Task: estimate the HSE06 result for a nearest-neighbor W_{Hf}–Lu_{Hf} pair in monoclinic hafnia [P21/c] (charge 0, spin 1/2, about C1 symmetry, nucleus: Hf with 7 O at 2.04 to 2.23 Å, 3.41 Å from the atom with the most spin) (remark: hardly checked against measurements for such a metal; the isotropic part lacks core polarization).
Answer: Hf-177 isotropic HFCC 26.4 MHz and axial part (A∥ − A_iso)/2 of the ¹⁷⁷Hf hyperfine tensor 0.96 MHz